Calculated properties

r²SCAN run on palladium (Pd) [Cmcm, no. 63], no spin finished: energy of formation = 0.04 eV/atom
r²SCAN run on Mo4B [P4/mmm] finished: energy of formation = 0.09 eV/atom
r²SCAN run on lanthanum metaborate (LaB3O6) [C2/c, no. 15] finished: energy of formation = -2.98 eV/atom
r2SCAN+rVV10 run on NbWMn4AlSi [R3m, no. 160] finished: energy of formation = -0.16 eV/atom
r²SCAN run on BaFe2GeSe6 [P4/mbm] finished: energy of formation = -0.59 eV/atom
r2SCAN+U run on MnTiIrO6 (manganese titanium iridium oxide) [P42nm, no. 102] finished: energy of formation = -2.02 eV/atom
r²SCAN run on manganese disilicide (MnSi2) [Fddd, no. 70] finished: energy of formation = -0.11 eV/atom
r2SCAN+rVV10 run on AuAl2TiS5 (gold aluminum titanium sulfide) [Pc, no. 7] finished: energy of formation = -1.15 eV/atom
r²SCAN run on Y2MgRuO6 [P21/m] finished: energy of formation = -2.87 eV/atom
r2SCAN+rVV10 run on In4Ga3P3Se6 [F222, no. 22] finished: energy of formation = -0.55 eV/atom
r²SCAN run on Mo16Co13Si19 (molybdenum cobalt silicide) [Amm2, no. 38] finished: energy of formation = -0.40 eV/atom
r2SCAN+rVV10 run on Hf2Te5 (hafnium telluride) [P21/m, no. 11] finished: energy of formation = -0.83 eV/atom